First-principles data

Within r2SCAN+U+rVV10, manganese oxide (Mn2O3) (space group Fdd2, #43) is found to have a net moment of 1.60 μB/atom.

actinium cobalt oxide (AcCoO3) (space group Imma, #74) was studied in HSE06 hybrid DFT, where its net moment equals 0.00 μB/atom.

Within HSE06 hybrid DFT, AuO(OH) (space group Pmn21, #31) is found to have a net moment of 0.00 μB/atom.

barium iron oxide (BaFe2O4) (space group Ama2, #40) was studied in r2SCAN+U+rVV10, where its net moment equals 0.00 μB/atom.

Within r2SCAN+rVV10, BaTeF6 (space group R-3m, #166) is found to have a net moment of 0.00 μB/atom.

Within r2SCAN+rVV10, copper palladium chloride (Cu2PdCl4) (space group C2/m, #12) is found to have a net moment of 0.00 μB/atom.

Within DFT (PBE), K3P (space group P63/mmc) is found to have a net moment of 0.00 μB/atom.

nickel fluoride (NiF3) (space group C2/c, #15) was studied in r2SCAN+U, where its net moment equals 0.25 μB/atom.

Within r2SCAN meta-GGA, Y2Cu2HgTe5 (space group R3m) is found to have a net moment of 0.00 μB/atom.

the Y-Pt-Ga compound YPtGa (space group Pnma, #62) was studied in r2SCAN meta-GGA, where its net moment equals 0.00 μB/atom.

Within HSE06 hybrid DFT, Hg3TeI4 (space group P1, #1) is found to have a net moment of 0.00 μB/atom.

Within r2SCAN+rVV10, thallium gold selenide (TlAu3Se2) (space group P21/m, #11) is found to have a net moment of 0.00 μB/atom.

thallium iron sulfide (TlFe4S5) (space group C2/m, #12) was studied in r2SCAN meta-GGA, where its net moment equals 0.00 μB/atom.

Within HSE06+D3, TiGeBr6 (space group C2, #5) is found to have a net moment of 0.00 μB/atom.

Hf4B2O11 (space group P1) was studied in DFT (PBE), where its net moment equals 0.00 μB/atom.

silver vanadium oxide (AgVO3) (space group Cmmm, #65) was studied in DFT (PBE), where its net moment equals 0.00 μB/atom.

Within r2SCAN meta-GGA, the Li-Sn compound Li8Sn (space group R-3, #148) is found to have a net moment of 0.16 μB/atom.

Sr3Zr3Se2S4 (space group P-62m, #189) was studied in HSEsol, where its net moment equals 0.00 μB/atom.

Within DFT (PBE), the Sc-Mg compound ScMg (space group P-6m2, #187) is found to have a net moment of 0.00 μB/atom.

MgSiTe3 (space group C2/m, #12) was studied in vdW-DF3-opt2, where its net moment equals 0.00 μB/atom.

Within r2SCAN meta-GGA, L12 ScGa3 (space group Pm-3m, #221) is found to have a net moment of 0.00 μB/atom.

Within r2SCAN+rVV10, scheelite-type BaWO4 (space group I41/a, #88) is found to have a net moment of 0.00 μB/atom.

Within r2SCAN meta-GGA, Li2ZrTeO6 (space group R3, #146) is found to have a net moment of 0.00 μB/atom.

Sr2Fe4O7N (space group Cc, #9) was studied in r2SCAN meta-GGA, where its net moment equals 0.00 μB/atom.

Within r2SCAN meta-GGA, LaSbSe (space group P4/nmm) is found to have a net moment of 0.00 μB/atom.

Within DFT (PBE), titanium niobium boride (Ti2NbB6) (space group P6/mmm, #191) is found to have a net moment of 0.00 μB/atom.

manganese tungsten oxide (MnWO4) (space group I41md, #109) was studied in r2SCAN meta-GGA, where its net moment equals 0.00 μB/atom.

Within r2SCAN meta-GGA, rubidium cadmium phosphide (RbCdP7) (space group P-3, #147) is found to have a net moment of 0.00 μB/atom.

potassium osmium oxide (KOs2O6) (space group Fm-3m, #225) was studied in DFT (PBE), where its net moment equals 0.00 μB/atom.

PbIF (space group R-3m, #166) was studied in r2SCAN+rVV10, where its net moment equals 0.00 μB/atom.

Within r2SCAN meta-GGA, hafnium tantalum carbide (Hf3TaC4) (space group Pm-3m, #221) is found to have a net moment of 0.00 μB/atom.

Within r2SCAN meta-GGA, PbTh2O4F2 (space group Pmmn, #59) is found to have a net moment of 0.00 μB/atom.